Computed values

KAt in P63/mmc / DSH / calculated band gap Eg 5.7 eV